First-principles data

Crystal  Space group  System  Functional  Remark  Result
InGaAlP3(010)  Imm2, orthorhombic  9.9 Å film  HSE06@PBE  -  calculated minimum direct band gap 2.131 eV
Ba2SrTi3O9  Cmmm, orthorhombic  -  LDA  doubtful: it includes the strain energy of another functional's geometry  formation energy from the elements -3.5 eV/atom